At the hybrid DFT (HSE06) level, the point defect Ti(i) in rutile SnO2 shows a zero phonon line (hole capture at charge +3) of 1.82 eV, a relaxation energy (hole capture at charge +3) of 1.03 eV, a mean phonon energy (hole capture at charge +3) of 72 meV, a lower bound on the Huang Rhys factor (hole capture at charge +3) of 14.3, a classical barrier to nonradiative capture (hole capture at charge +3) of 0.15 eV and an emission peak if radiative (hole capture at charge +3) of 0.79 eV.
According to r2SCAN with HSE06 band edges, the point defect S(F) in Ba2 F1 In1 O3 (P4/nmm, #129) (remark: further charges may be stable) has a zero phonon line (electron capture at charge 0) of 2.99 eV, a relaxation energy (electron capture at charge 0) of 0.95 eV, a mean phonon energy (electron capture at charge 0) of 41 meV, a lower bound on the Huang Rhys factor (electron capture at charge 0) of 23.1, a classical barrier to nonradiative capture (electron capture at charge 0) of 1.11 eV and an emission peak if radiative (electron capture at charge 0) of 2.04 eV.